First-principles data

compound & space group & theory & net magnetic moment μ [Bohr magnetons per atom] \\
\hline
Ag2 Ni1 O2 Se2 Sr2 & I4/mmm & HISS & 0.22 \\
Fe1 Mg1 Pd6 & P4/mmm & r²SCAN & 0.60 \\